[ωB97M-V//ωB97X-D3(BJ)] gaseous InMe(NH2), name: amido(methyl)indium: change in the cation's energy on relaxing from the neutral's geometry = -1.17 eV
[ωB97M-V//ωB97X-D3(BJ)] gaseous IrF2Cl, name: chlorodifluoroiridium (remark: a ground state's spin is unsure): change in the cation's energy on relaxing from the neutral's geometry = -0.13 eV, change in the anion's energy on relaxing from the neutral's geometry = -0.37 eV
[ωB97M-V//ωB97X-D3(BJ)] gaseous Mg(OEt)2, name: diethoxomagnesium: change in the cation's energy on relaxing from the neutral's geometry = -0.32 eV
[ωB97M-V//ωB97X-D3(BJ)] gaseous TeOF4, name: tetrafluorooxotellurium: change in the cation's energy on relaxing from the neutral's geometry = -0.85 eV, change in the anion's energy on relaxing from the neutral's geometry = -1.47 eV
[ωB97M-V//ωB97X-D3(BJ)] gaseous InH3(NH3), name: amminetrihydridoindium: change in the cation's energy on relaxing from the neutral's geometry (the cation is in loosely held pieces) = -1.88 eV
[ωB97M-V//ωB97X-D3(BJ)] gaseous GaCl3(OMe2), name: trichloro(dimethyl ether)gallium: change in the cation's energy on relaxing from the neutral's geometry = -0.90 eV
[ωB97M-V//ωB97X-D3(BJ)] gaseous Sn(OAc), name: (acetato)tin: change in the cation's energy on relaxing from the neutral's geometry = -0.14 eV, change in the anion's energy on relaxing from the neutral's geometry (the anion is rearranged) = -0.38 eV
[ωB97M-V//ωB97X-D3(BJ)] gaseous OCH3, name: methoxy radical: change in the cation's energy on relaxing from the neutral's geometry (the cation is rearranged) = -3.70 eV, change in the anion's energy on relaxing from the neutral's geometry = -0.16 eV